First-principles data

[SevenNet-l3i5 (machine-learned potential)] fluorite-type CoSi2 in Fm-3m, (111) surface, 15.5 Å film: surface formation energy = 1.34 J/m^2
[PET-OMat-S (machine-learned potential)] MnAuZn2 in P4/mmm: frequency of the lowest Γ-point optical mode (negative values denote imaginary frequencies) = 67.46 cm^-1
[PBE] orthorhombic Ni2GaSb in Pmn21, (100) surface plane, 7.3 Å thick film (remark: doubtful: it includes the strain energy of another functional's geometry): surface formation energy = 1.06 J/m^2
[PW91] monoclinic Ge2N2O in Cm, V_{O}^{0} center, pure-element reservoirs, 30-atom supercell (remark: doubtful: it includes the strain energy of another functional's geometry): ΔE_f = 2.89 eV
[r2SCAN+D3(BJ)] rhombohedral InGaPAs in R3m, (11-20) surface plane, 8.3 Å thick film: surface formation energy = 0.83 J/m^2
[PET-OMat-S (machine-learned potential)] FeSi-type CrSi, (001) surface plane, 9.2 Å thick film: surface formation energy = 2.16 J/m^2
[r²SCAN] Ba3GaN3, thin (0001)-oriented layer, ~8 Å thick, indexed on the ordered crystal's axes, outermost Ga replaced by In: theoretical band gap = 0.91 eV
[PBEsol] ScHf2C3 in P-3m1, neutral Sc vacancy, 24-atom cell: density of states within about 0.4 eV of the Fermi energy = 0.403 states/eV per atom
[PBEsol] cubic Li4Mg4AsP3 in P-43m: bulk elastic modulus = 54 GPa
[LDA] InGaZnO4 in R3m, Ge substituting for Ga, 1 in 4: substitution energy E_sub = 1.68 eV
[PBEsol] MoSi2-type Hf2Cu in I4/mmm, neutral Hf vacancy, under -1% of biaxial strain in the (001) plane, 27-atom cell: average nearest-neighbor outward relaxation at the defect site = 0.002 Å, largest displacement of a host atom = 0.079 Å
[r²SCAN] tetragonal Ta2C in I4/mcm: lattice constant a = 5.526 Å, length of lattice vector c = 5.080 Å, density = 16.01 g/cm3, avg. NN distance r_NN = 2.405 Å, C–neighbour distance averaged over the 10 closest atoms = 2.432 Å; vs experimental value: Ta2C (hexagonal): density = 15 g/cm³ (theoretical (fully dense))
[HSE06@PBE] A-type Y2O3 in P-3m1, (0001) surface plane, 11.8 Å thick film: theoretical E_g (direct) = 5.789 eV; vs experimental value: bulk Y2O3 (cubic, Ia-3): band gap = 5.6 eV
[LDA] orthorhombic Hf4C2N in F222: theoretical band gap = 0.00 eV
[PW91] HfSe2, nanosheet: theoretical largest gap near E_F = 0.478 eV, theoretical highest occupied to lowest unoccupied eigenvalue gap = 0.478 eV
[MACE-MPA-0+D3(BJ) (machine-learned potential)] orthorhombic Ga2AsSb in Pmc21: bulk elastic modulus = 61 GPa
[AM05] orthorhombic CaTi2O5 in Pmmn: theoretical E_g (direct) = 3.004 eV
[PET-OMAD-S (machine-learned potential)] β-Sn3N4 in P63/m, (0001) surface plane, 8.7 Å thick film: surface formation energy = 1.67 J/m^2
[PBE] monoclinic GeSi9C2 in Pm, Cu_{i}^{0} center, pure-element reservoirs, 24-atom supercell (remark: doubtful: it includes the strain energy of another functional's geometry): ΔE_f = 1.87 eV
[r²SCAN] stishovite (SiO2) in P42/mnm, neutral Si vacancy, 24-atom cell (remark: doubtful: the moment doesn't fit the electron count, so bands are partly filled on this k-mesh): M_tot per cell = 3.861 Bohr magnetons, max. atomic spin moment m_s = 0.507 Bohr magnetons
[AM05] trigonal InAl2N2P in P3m1, (11-20) surface plane, 5.2 Å thick film: E_vac − E_VBM = 4.91 eV
[LDA] AlGaAs2 in Cm: V/N = 22.3 Å³/atom
[PBE] rhombohedral MnSnCl6 in R3, nanosheet, 1-layer: electron affinity (EA) = 4.93 eV
[PW91] NiAs-type AuSn: density of states within about 0.2 eV of the Fermi energy = 0.315 states/eV per atom, Fermi velocity averaged over the Fermi surface = 11.44 10⁵ m/s